Crystal, Symmetry, Case, Theory, Computed widest gap in the density of states around E_F [eV], Computed highest occupied to lowest unoccupied eigenvalue gap [eV], expt.
InGa3As4, I-42m, "Al substituting for Ga (site 2 of 2), 1 in 12", BEEF-vdW, 0.271, 0.271, "In0.25Ga0.75As (alloy, F-43m): band gap = 1.18 eV (film, strained on GaAs, optical measurement)"